Q: What does DFT (LDA) give for AlB2-type zirconium diboride?
A: The DOS within ~0.4 eV of EF is 0.102 states/eV per atom.

Q: What does optB88-vdW give for oP10-chromium tetraboride?
A: The DOS within ~0.4 eV of EF is 0.122 states/eV per atom.

Task: estimate the DFT-PBEsol result for antiperovskite Co3InN.
Answer: DOS within ~0.4 eV of EF 0.784 states/eV per atom, spin polarisation near the Fermi level -36.50 % and maximum atom-resolved spin moment 0.855 μB

Task: estimate the PBEsol+SOC result for Ge2Sn3Si2C in Amm2.
Answer: DOS within ~0.4 eV of EF 0.276 states/eV per atom

Task: estimate the HISS result for HfNbPd in P4/nmm, tetragonal.
Answer: DOS within ~0.4 eV of EF 0.620 states/eV per atom

Q: What does DFT-r2SCAN give for Cr3NPt in Pm-3m, cubic?
A: The DOS within ~0.4 eV of EF is 1.219 states/eV per atom.

Task: estimate the r²SCAN+D3(BJ) result for HfPt10Ta in C2/m, monoclinic (-2% biaxial strain in the (001) plane).
Answer: DOS within ~0.4 eV of EF 0.691 states/eV per atom

Task: estimate the HISS result for AlInLa6Zn4 in I4/mmm, tetragonal.
Answer: DOS within ~0.4 eV of EF 0.752 states/eV per atom